Calculations on LuGa3O6 (Cm) (+2.4% isotropic strain within the (010) plane) with SevenNet-0 (machine-learned potential) yield an energy relative to the unstrained cell of 11.01 meV/atom and a mean in-plane stress, positive in tension of 5.949 GPa. With PET-OMAD-S (machine-learned potential), we obtain for Hf2TiNbN4 (Pmn2_1) ((001) plane strained biaxially by +2%, remaining dimensions unchanged) an energy relative to the unstrained cell of 15.95 meV/atom and a mean in-plane stress, positive in tension of 11.44 GPa. With PBEsol, we obtain for ordered Sn0.4Si0.6 (C2/m) (+2.4% shear deformation between [001] and [010]) an energy relative to the unstrained cell of 2.212 meV/atom and a shear stress of 1.185 GPa. With SevenNet-l3i5 (machine-learned potential), we obtain for Ba4Ti3O10 (Cmce) (-2.25% [010] uniaxial strain) an energy relative to the unstrained cell of 3.991 meV/atom and a uniaxial stress, positive in tension of -4.048 GPa.